- monoclinic C₅H₆BiCl₄N [#9]: r2SCAN+rVV10 Bader volume averaged over N sites 13.6 Å3, Bader volume averaged over H sites 5.4 Å3, Bader volume averaged over Bi sites 20.9 Å3, Bader volume averaged over C sites 11.0 Å3, Bader volume averaged over Cl sites 33.3 Å3
- Pr3Si2O7Cl3 [P21]: r2SCAN elastic stiffness C46 2.6 GPa
- rhombohedral lithium erbium yttrium selenide (Li₄ErY₃Se₈) [#166]: r2SCAN E_f -1.96 eV per atom
- tetragonal WPt₉Ga₂ intermetallic [#123]: r2SCAN Bader volume averaged over W sites 12.3 Å3, Bader volume averaged over Pt sites 16.4 Å3, Bader volume averaged over Ga sites 10.7 Å3
- monoclinic bismuth indium sulfide (Bi₃In₅S₁₂) [#12]: r2SCAN n(S 3p) per atom summed over filled states 4.6, occupied S 3p band center relative to the valence band maximum -2.15 eV
- rhombohedral ScTiNi₂Sn₂ intermetallic [#160]: r2SCAN imaginary dielectric function ε2 (interband only) at 0.5 eV 25, imaginary dielectric function ε2 (interband only) at 0.75 eV 8.0, imaginary dielectric function ε2 (interband only) at 1 eV 3.5, imaginary dielectric function ε2 (interband only) at 1.25 eV 4.6, imaginary dielectric function ε2 (interband only) at 1.5 eV 13, imaginary dielectric function ε2 (interband only) at 2 eV 20
- Ca4C3S [P1]: r2SCAN principal EFG component Vzz at the S site 0.78 ×10²¹ V/m², EFG asymmetry parameter η at the S site 0.79, S quadrupolar coupling constant CQ (absolute value) 1.31 MHz, max. NQR freq. (S) 0.718 MHz
- tetragonal calcium nickel iridium antimonide (Ca₂Ni₄IrSb₃) [#115]: r2SCAN shortest Ni–Ir bond length 2.49 angstrom, shortest Ni–Sb bond length 2.49 angstrom, shortest Ca–Ni bond length 3.23 angstrom
- monoclinic Sc₄GeSbTe₂ [#10]: r2SCAN imaginary dielectric function ε2 (interband only) at 0.5 eV 1.1, imaginary dielectric function ε2 (interband only) at 0.75 eV 2.0, imaginary dielectric function ε2 (interband only) at 1 eV 6.3, imaginary dielectric function ε2 (interband only) at 1.25 eV 10, imaginary dielectric function ε2 (interband only) at 1.5 eV 12, imaginary dielectric function ε2 (interband only) at 2 eV 14
- monoclinic AgBSe₂ [#4]: r2SCAN E_f -0.10 eV per atom
- tetragonal YCo₂GeSi [#107]: r2SCAN hyperbolic bandwidth 0.00 eV, mean imaginary part of the interband dielectric function from 800 to 2500 nm 29
- triclinic C₂H₈Ag₂ClN₅O₃S₂ [#2]: r2SCAN+rVV10 average net Bader charge per Cl atom -0.66 e
- tetragonal Mn₃GeN [#140]: r2SCAN Mn 3d partial density of states at the Fermi level per eV per Mn atom 0.50, Ge 4s partial density of states at the Fermi level per eV per Ge atom 0.017, Ge 4p partial density of states at the Fermi level per eV per Ge atom 0.20, N 2p partial density of states at the Fermi level per eV per N atom 0.096
- Y2MnPdO6 [P21/c]: r2SCAN+U shifted to the HSE06 gap index of refraction at 589 nm for light polarized perpendicular to the ab-plane 4.07, refractive index at 589 nm for light polarized along a 5.03, refractive index n along [010] at λ = 589 nm 5.30
- tetragonal CuZn₈ intermetallic [#139]: r2SCAN CIELAB lightness L* 96, CIELAB a* (+ red, − green) -1, yellowness (b*) 3, C*ab 3
- tetragonal Ni₄AuAl₅ intermetallic [#123]: r2SCAN (remark: metallic, and in good metals electrons carry most of the heat) Pugh's ductility index (B/G) 2.44, longitudinal elastic wave velocity (vl) 5.91 km s⁻¹, transverse speed of sound 3.04 km s⁻¹, average sound velocity 3.41 km s⁻¹, Debye temp. 436 K, κ_min 1.2 W m⁻¹ K⁻¹
- Pu7AsCl12 [R-3]: r2SCAN+U Fermi-level density of states 0.37 per eV per atom
- monoclinic lithium manganese neptunium chloride (Li₂MnNpCl₈) [#10]: r2SCAN+U+rVV10 shifted to the HSE06 gap calculated energy difference ΔE (absorption onset minus band gap) 0.73 eV, photon energy hν at the 10 per micron onset of direct absorption 4.28 eV, optical absorption coefficient for vertical transitions at a wavelength of 589 nm 0.00 per μm, theoretical maximum power conversion efficiency of a 0.5 μm thick solar cell from direct absorption 2.9 %
- monoclinic P₂S₇ [#14]: r2SCAN+rVV10 shifted to the HSE06 gap refractive index n for 589 nm light polarised at 18° to the c axis 2.36, refractive index n along [010] at λ = 589 nm 2.36, RI at 589 nm (vibration direction 21° from a) 2.72
- hexagonal scandium hafnium manganese antimonide (Sc₃Hf₃MnSb₂) [#189]: r2SCAN net magnetization 0.14 T, P(EF) 65 %
- trigonal Ni₂AsSe₃ [#164]: r2SCAN+rVV10 Fermi-level density of states 0.49 per eV per atom
- TlGe2VBr8 [P-3]: r2SCAN+U+rVV10 shifted to the HSE06 gap zero-frequency electronic refractive index 2.21, optical permittivity ε_opt 4.90, RI at 589 nm 2.43, zero-frequency electronic birefringence Δn(0) 0.002, double refraction for 589 nm light 0.121, photon energy hν at the 1 per micron onset of direct absorption 2.19 eV
- orthorhombic Ac₃AgHg₂ intermetallic [#65]: r2SCAN Ac 6d partial density of states at the Fermi level per eV per Ac atom 1.24, Ac 5f partial density of states at the Fermi level per eV per Ac atom 0.14, Ag 4d partial density of states at the Fermi level per eV per Ag atom 0.078, Hg 5d partial density of states at the Fermi level per eV per Hg atom 0.041
- orthorhombic Ta₂Ru₃Pd₃ intermetallic [#47]: r2SCAN imaginary dielectric function ε2 (interband only) at 3 eV 29, imaginary dielectric function ε2 (interband only) at 5 eV 10